single Re atom adsorbed on clean orthorhombic NiSi(010) (Pnma axes, b shortest); r2SCAN+rVV10 (remark: this method missed its lab check on metal adatoms; probably depends on the cell's size; the thin slab distorts; the surface is metastable, as it has a lower form); adsorption energy referenced to the isolated gas-phase atom (negative if bound): -7.009 eV
ligand exchange Co(acac)2 + BCl₃ → Co(acac)Cl + BCl₂OC(CH₃)(CHC(CH₃)(O)) in the gas phase, acac: acetylacetonate; PW6B95-D3(BJ)//ωB97X-D3(BJ) (remark: not checked against measurements); H(TS) − H(separated reactants) at 298 K, quartet path, step 2 of 2: -30.1 kJ mol⁻¹
the aqueous oxidation of the Si-H bond of Si(OH)-H on an edge of a ten-atom cage cut from silicon and capped with H, as on a (100) face (a cluster model of silicon) by H2O2 with F⁻, 3 further explicit waters, etchant at 1 mol/L, its parts already together, multistep oxidation; ωB97M-V/SMD//B3LYP-D4 (remark: this method missed its lab check); electronic energy of the reactant complex relative to the isolated reactants: -47.6 kJ mol⁻¹; electronic energy of the first saddle point (Si–O bond making with H transfer) relative to the separated-reactant asymptote: 0.1 kJ mol⁻¹; ΔE_elec of the intermediate (adduct) vs. separated reactants: -9.5 kJ mol⁻¹; electronic energy of transition state 2 with respect to the isolated reactants, H-O formation, Si-H cleavage, O-O cleavage and H transfer: 44.2 kJ mol⁻¹; product complex (PC) electronic energy relative to infinitely separated reactants: -497.2 kJ mol⁻¹
SiCl adsorbed on Si-terminated Mo3Si(110) precovered with 11.8 O per nm², 1.35 nm² cell; rev-vdW-DF2 (remark: the surface itself rearranges; the layer rearranges into a higher form than its reference, and a lower one may exist; an adsorbed state may be short-lived; the layer has a lower arrangement that the search missed); adsorbate net charge from Bader charge analysis: -0.13 e; ΔWF on adsorption: 0.09 eV; upper end of the adsorbate's harmonic vibrational spectrum: 564 cm⁻¹